{"compound": "a-InGaZnO4 (cooling rate 3 K/ps)", "system": "O atom (bonded to 1 In, 1 Ga and 1 Zn; 3.03 Å from the defect) at an O vacancy holding two H (charge +2; as one H on metal and a hydroxyl; the missing O was bonded to 1 In, 1 Ga and 2 Zn; nearest metals Ga at 1.9 Å, Zn at 2.1 Å, Zn at 2.5 Å, In at 2.6 Å and Ga at 3.5 Å)", "method": "r²SCAN", "remark": "not checked against measurements; a learned potential made the glass; includes a lasting rearrangement of the glass; without the cell's charged background, about 0.2 eV higher per unit of positive charge; with the core hole its sign may differ", "initial-state ΔBE(O 1s) vs. the O mean in the defect-free film [eV]": 0.49, "defect-induced initial-state shift in the O 1s binding energy of the same atom [eV]": 0.18}
{"compound": "amorphous phase of In-Ga-Zn-O with 1:1:4 cation stoichiometry", "system": "O atom (bonded to 1 In and 3 Zn; 3.70 Å from the defect) at interstitial H (charge +1; as a hydroxyl; nearest metals Zn at 2.4 Å, Zn at 2.4 Å, Zn at 2.5 Å, Zn at 2.7 Å and Zn at 2.8 Å)", "method": "r²SCAN", "remark": "not checked against measurements; a learned potential made the glass; without the cell's charged background, about 0.2 eV higher per unit of positive charge; with the core hole its sign may differ", "initial-state ΔBE(O 1s) vs. the O mean in the defect-free film [eV]": 0.17, "defect-induced initial-state shift in the O 1s binding energy of the same atom [eV]": -0.01}
{"compound": "amorphous phase of In-Ga-Zn-O with 1:1:2 cation stoichiometry", "system": "O atom (neighbours Zn at 2.00 Å (which has 4 O), In at 2.17 Å (5 O), In at 2.27 Å (5 O), In at 2.28 Å (5 O); 2.82 Å from the defect) at an O vacancy (charge +2; the missing O was bonded to 1 In, 1 Ga and 2 Zn; nearest metals Zn at 1.8 Å, In at 2.3 Å, Zn at 2.5 Å, Zn at 3.0 Å and Ga at 3.1 Å)", "method": "r²SCAN", "remark": "not checked against measurements; a learned potential made the glass; includes a lasting rearrangement of the glass; without the cell's charged background, about 0.2 eV higher per unit of positive charge; with the core hole its sign may differ", "initial-state ΔBE(O 1s) vs. the O mean in the defect-free film [eV]": -0.04, "defect-induced initial-state shift in the O 1s binding energy of the same atom [eV]": 0.61}
{"compound": "amorphous In-Zn mixed oxide with a molar In-to-Zn ratio of 1:3", "system": "O atom (bonded to 2 In and 2 Zn; 3.73 Å from the defect) at interstitial H (charge +1; as a hydroxyl; nearest metals Zn at 2.4 Å, Zn at 2.4 Å, Zn at 2.4 Å, In at 2.5 Å and In at 2.7 Å)", "method": "r²SCAN", "remark": "not checked against measurements; a learned potential made the glass; without the cell's charged background, about 0.2 eV higher per unit of positive charge; with the core hole its sign may differ", "initial-state ΔBE(O 1s) vs. the O mean in the defect-free film [eV]": -0.14, "defect-induced initial-state shift in the O 1s binding energy of the same atom [eV]": 0.08}
{"compound": "amorphous In-Ga-Zn oxide (In:Ga:Zn = 3:1:1)", "system": "O atom (bonded to 2 In and 1 Ga; 2.70 Å from the defect) at interstitial H (charge -1; as H on metal; nearest metals Ga at 1.6 Å, Ga at 2.1 Å, Ga at 3.1 Å, In at 3.2 Å and In at 3.2 Å)", "method": "r²SCAN", "remark": "not checked against measurements; a learned potential made the glass; usually not the lowest form at this charge; without the cell's charged background, about 0.2 eV higher per unit of positive charge; with the core hole its sign may differ", "initial-state ΔBE(O 1s) vs. the O mean in the defect-free film [eV]": -0.36, "defect-induced initial-state shift in the O 1s binding energy of the same atom [eV]": -0.32}
{"compound": "amorphous In-Zn mixed oxide with a molar In-to-Zn ratio of 5:1", "system": "O atom (neighbours In at 2.05 Å (which has 5 O), In at 2.06 Å (5 O), In at 2.14 Å (5 O)), defect-free, quenched sample 2", "method": "r²SCAN", "remark": "not checked against measurements; a learned potential made the glass", "initial-state ΔBE(O 1s) vs. the O mean in the defect-free film [eV]": -0.33}
{"compound": "amorphous phase of In-Ga-Zn-O with 10:1:1 cation stoichiometry", "system": "O atom (bonded to 3 In and 1 Zn; 3.43 Å from the defect) at interstitial H (charge +1; as a hydroxyl; nearest metals In at 2.5 Å, In at 2.7 Å, Ga at 2.7 Å, In at 2.8 Å and In at 2.9 Å)", "method": "r²SCAN", "remark": "not checked against measurements; a learned potential made the glass; includes a lasting rearrangement of the glass; without the cell's charged background, about 0.2 eV higher per unit of positive charge; with the core hole its sign may differ", "initial-state ΔBE(O 1s) vs. the O mean in the defect-free film [eV]": 0.41, "defect-induced initial-state shift in the O 1s binding energy of the same atom [eV]": 0.10}
{"compound": "amorphous In-Ga mixed oxide with a molar In-to-Ga ratio of 1:1", "system": "O atom (bonded to 1 In and 2 Ga; 2.84 Å from the defect) at an O vacancy holding one H (charge -1; as H on metal; the missing O was bonded to 3 In; nearest metals In at 1.7 Å, In at 1.9 Å, In at 2.4 Å, Ga at 3.4 Å and In at 3.4 Å)", "method": "r²SCAN", "remark": "not checked against measurements; a learned potential made the glass; metals trap two of the electrons, and in HSE06 such forms are almost never as stable as charge +1; without the cell's charged background, about 0.2 eV higher per unit of positive charge; with the core hole its sign may differ", "initial-state ΔBE(O 1s) vs. the O mean in the defect-free film [eV]": 0.01, "defect-induced initial-state shift in the O 1s binding energy of the same atom [eV]": 0.03}